compound, system, theory, Wiberg bond order between the central Si and the leaving P, intrinsic atomic orbital partial charge on the central silicon atom [e], partial charge on the leaving phosphorus from intrinsic atomic orbital analysis [e], Si-O Wiberg bond order (forming bond)
second transition state in the aqueous cleavage of the Si-P bond of SiH2(OH)-PH2 (a cluster model of phosphorus-doped silicon) by water (helped by H3PO4), "3 further explicit waters, etchant at 1 mol/L, associative path; at this point: Si-O forms", ωB97M-V/SMD//B3LYP-D4, 0.78, 1.07, 0.40, 0.03